Computed values

Calculations on an In atom (with a share of the trapped electrons; neighbours O at 2.17, 2.17 and 2.43 Å; nearest metal Zn at 2.70 Å; 1.08 Å from the defect) at an O vacancy (charge 0; the missing O was bonded to 1 In, 1 Ga and 1 Zn; nearest metals In at 1.1 Å, Zn at 1.8 Å, Ga at 2.9 Å, Zn at 3.1 Å and Zn at 3.3 Å) in amorphous In-Ga-Zn oxide (In:Ga:Zn = 1:1:4) with DFT (r2SCAN) (remark: such values missed their lab check, which had only other elements; a learned potential made the glass) yield a C_Q(¹¹⁵In) of -367 MHz and a quadrupolar asymmetry parameter ηQ of 0.88.
Calculations on gaseous RuF2Cl (name: chlorodifluororuthenium) with ωB97M-V without VV10//ωB97X-D3(BJ) yield a dipole moment μ of 2.12 D.
Calculations on tetragonal (P42/nmc) ZrO2 with Ti on 6.25% of the cation sites (clamped to the polar phase's (111) plane at 0% biaxial strain, in its own lowest orientation, one quasi-random Zr30Ti2O64 cell) with r²SCAN+rVV10 yield a V/N_cation of 33.63 Å³ and an average in-plane stress (positive = tensile, negative = compressive) of 0.3 GPa.
Calculations on cleavage on the (001) plane of MgF2 [P42/mnm] (rutile-type structure, cut between atomic planes 1.52 Å apart, with Mg and F outermost on both sides) with DFT (r2SCAN) yield a decohesion energy without relaxation at a separation of 0.15 Å beyond the equilibrium interplanar spacing of 0.107 J m-2, a decohesion energy without relaxation at a separation of 0.3 Å beyond the equilibrium interplanar spacing of 0.358 J m-2, a decohesion energy without relaxation at a separation of 0.45 Å beyond the equilibrium interplanar spacing of 0.667 J m-2, a decohesion energy without relaxation at a separation of 0.49 Å beyond the equilibrium interplanar spacing of 0.753 J m-2, a decohesion energy without relaxation at a separation of 0.6 Å beyond the equilibrium interplanar spacing of 0.986 J m-2 and a decohesion energy without relaxation at a separation of 0.8 Å beyond the equilibrium interplanar spacing of 1.386 J m-2.
With LAK on r²SCAN geometries, we obtain for an In atom (bonded to 5 O; to 6 O without the defect; 2.31 Å from the defect) at an O vacancy (charge +2; the missing O was bonded to 3 In and 1 Ga; nearest metals In at 2.3 Å, In at 2.3 Å, Ga at 2.5 Å, In at 2.6 Å and In at 3.4 Å) in a-InGaZnO (In:Ga:Zn = 5:1:3) (remark: such values missed their lab check, which had only other elements; a learned potential made the glass) a C_Q(¹¹⁵In) of 113 MHz.
Calculations on an O atom (bonded to 2 In, 1 Ga and 1 Zn; 3.94 Å from the defect) at an O vacancy holding one H (charge -1; as H on metal; the missing O was bonded to 2 In and 1 Ga; nearest metals Ga at 2.0 Å, In at 2.6 Å, In at 2.9 Å, Ga at 2.9 Å and Zn at 3.3 Å) in low-density a-InGaZnO4 (ρ = 5.53 g/cm³) with DFT (r2SCAN) (remark: such values missed their lab check; a learned potential made the glass; metals trap two of the electrons, and in HSE06 such forms are almost never as stable as charge +1) yield an oxygen-17 quadrupolar coupling C_Q of 2.37 MHz and a quadrupolar asymmetry parameter ηQ of 0.53.
Calculations on PF2O(ads) → PF2(ads) + O(ads) on the Ru(0001) surface with RPBE//rev-vdW-DF2 (remark: not checked against measurements) yield a ΔE_rxn (species adsorbed separately) of -0.23 eV.
With harmonic transition-state theory on optB88-vdW//rev-vdW-DF2, we obtain for the reaction CCN* → C2* + N* on Ni-terminated δ-Ni2Si(100) (axes b < a < c) (remark: the same calculation in rev-vdW-DF2 missed its lab check on barriers) a lg(k_fwd/s⁻¹) at 200 °C of -6.7, a lg(k_fwd/s⁻¹) at 300 °C of -3.4, a lg(k_fwd/s⁻¹) at 400 °C of -1.0 and a log₁₀(k_−1/s⁻¹), reverse step, per site with θ = 1 for each reacting adsorbate, T = 300 °C of -1.3.